Formula	Method	Remark	Result
conversion of adsorbed CHCCHCCH and adsorbed oxygen into adsorbed CHCCHCC and adsorbed OH on Ru(0001)	harmonic transition-state theory on r2SCAN+rVV10//rev-vdW-DF2	the same calculation in rev-vdW-DF2 missed its lab check on barriers	log10 of the forward rate constant in s⁻¹ (200 °C, per site at unit coverages) -6.0; log10 of the forward rate constant in s⁻¹ (300 °C, per site at unit coverages) -2.6; log10 of the forward rate constant in s⁻¹ (400 °C, per site at unit coverages) -0.2; log10 of the backward rate constant in s⁻¹ (300 °C, per site at unit coverages) 4.2
the reaction AlH2F* → AlHF* + H* on Mo(110)	harmonic transition-state theory on r2SCAN+rVV10//rev-vdW-DF2	the same calculation in rev-vdW-DF2 missed its lab check on barriers	log10 of the forward rate constant in s⁻¹ (200 °C) 12.7; log10 of the forward rate constant in s⁻¹ (300 °C) 12.7; log10 of the forward rate constant in s⁻¹ (400 °C) 12.7; log10 of the backward rate constant in s⁻¹ (300 °C, per site at unit coverages) 11.3; log10 of the reaction probability per collision from the gas (300 °C) 0.0